Simulation summary

Calculations on Cd2ZnTe2Se (Cmc21) with r2SCAN+rVV10 yield a rms displacement along one axis at 298 K (Cd) of 0.147 Å, a rms displacement along one axis at 298 K (Zn) of 0.132 Å, a rms displacement along one axis at 298 K (Te) of 0.124 Å and a rms displacement along one axis at 298 K (Se) of 0.117 Å.
With r2SCAN with spin–orbit coupling, we obtain for hole transport in triclinic ZnIn$_{2}$Se$_{3}$S (P1) a Seebeck coefficient at 600 K (doping 1e+18 per cm³) of 625 μV/K, a Seebeck coefficient at 600 K (doping 1e+19 per cm³) of 429 μV/K, a Seebeck coefficient at 600 K (doping 1e+20 per cm³) of 249 μV/K and a Seebeck coefficient at 600 K (doping 1e+21 per cm³) of 109 μV/K.
With DFT-r2SCAN, we obtain for cubic CeRh$_{3}$ (Pm$\bar{3}$m) a phonon-limited resistivity at 300 K of 13.0 μΩ cm.
With HSE06 with spin–orbit coupling, we obtain for conduction electrons in tetragonal K$_{2}$MgCl$_{4}$ (I4/mmm) a Seebeck coefficient at 300 K (doping 1e+18 per cm³) of -379 μV/K, a Seebeck coefficient at 300 K (doping 1e+19 per cm³) of -190 μV/K and a Seebeck coefficient at 300 K (doping 1e+20 per cm³) of -57 μV/K.
With r2SCAN with spin–orbit coupling, we obtain for hole transport in orthorhombic molybdenum(VI) oxide (Cmcm) (remark: The undoped crystal's own electrons and holes change the coefficient by 10 μV/K or more up to 10¹⁸ per cm³ at 300 K, up to 10²⁰ at 600 K and up to 10²⁰ at 900 K, and the second set's often at heavier doping and lower temperature too. Those values, of which some even have their sign reversed, hang on the gap, and on giving electrons and holes the same relaxation time. r2SCAN usually makes a gap too narrow. HSE06 gives these bands a gap of 1.10 eV) a Seebeck coefficient at 900 K (doping 1e+18 per cm³) of -171 μV/K, a Seebeck coefficient at 900 K (doping 1e+19 per cm³) of -152 μV/K, a Seebeck coefficient at 900 K (doping 1e+20 per cm³) of 112 μV/K and a Seebeck coefficient at 900 K (doping 1e+21 per cm³) of 173 μV/K.
With DFT-r2SCAN, we obtain for rhombohedral LiDySe$_{2}$ (R$\bar{3}$m) a static permittivity of 19.2.
Calculations on hexagonal Y$_{2}$AgCuO$_{4}$ (P$\bar{6}$m2) with DFT-r2SCAN yield a strongest infrared line of 323 cm-1, a strongest infrared line's intensity of 2961 km/mol, a total infrared intensity of 4790 km/mol and a highest polar longitudinal frequency of 730 cm-1.
Calculations on orthorhombic BaAg$_{2}$TiS$_{4}$ (I222) with DFT-r2SCAN yield an electronic permittivity of 7.19, an ionic permittivity of 7.90, a refractive index of 2.68, a birefringence of 0.096, a reflectance below the gap of 0.209 and an electronic polarisability of 31.1 Å³ per formula unit.
With r2SCAN with spin–orbit coupling, we obtain for electrons in SiNF (Pmn21) a highest power factor over relaxation time (300 K) of 18 ×10¹⁰ W/(m K² s), a highest power factor over relaxation time (600 K) of 39 ×10¹⁰ W/(m K² s) and a highest power factor over relaxation time (900 K) of 60 ×10¹⁰ W/(m K² s).
Calculations on orthorhombic dicalcium aluminate (Fmmm) (at 600 K) with DFT-r2SCAN yield a lattice thermal conductivity of 3.2 W/(m K), an isotopically pure lattice thermal conductivity of 3.2 W/(m K), a lattice thermal conductivity in 100 nm grains of 2.8 W/(m K), a lattice thermal diffusivity of 0.96 mm²/s, an isochoric heat capacity of 3.32 MJ/(m³ K) and a heat capacity weighted anharmonic linewidth percent of frequency of 7.4.
Calculations on cubic Zn$_{4}$P$_{6}$N$_{12}$Se (I$\bar{4}$3m) with DFT-r2SCAN yield a mean phonon frequency (Zn) of 179 cm-1, a mean phonon frequency (P) of 590 cm-1, a mean phonon frequency (N) of 675 cm-1 and a mean phonon frequency (Se) of 164 cm-1.
With DFT-r2SCAN, we obtain for cubic Ca$_{3}$LaP$_{3}$ (P2$_{1}$3) a nearest neighbours (Ca–P) of 2.87 Å and a nearest neighbours (La–P) of 2.89 Å.
With DFT-r2SCAN, we obtain for half-Heusler yttrium platinum antimonide (at 600 K) a cubic forces at classical thermal displacements percent of harmonic of 22, a four phonon percent of heat carrying phonons scattering of 12 and a tunnelling percent of conductivity of 3.
With r2SCAN with spin–orbit coupling, we obtain for monoclinic yttrium sesquiselenide (C2/m) a undoped Seebeck coefficient (900 K) of -321 μV/K.
With HSE06 with spin–orbit coupling, we obtain for electrons in K3Nb(O2)4 (I-42m) a Seebeck coefficient at 600 K (doping 1e+18 per cm³) of -702 μV/K, a Seebeck coefficient at 600 K (doping 1e+19 per cm³) of -504 μV/K, a Seebeck coefficient at 600 K (doping 1e+20 per cm³) of -307 μV/K and a Seebeck coefficient at 600 K (doping 1e+21 per cm³) of -122 μV/K.
With DFT-r2SCAN, we obtain for monoclinic IrSiS (P2$_{1}$/c) (at 600 K) a cubic forces at classical thermal displacements percent of harmonic of 17, a four phonon percent of heat carrying phonons scattering of 5 and a tunnelling percent of conductivity of 1.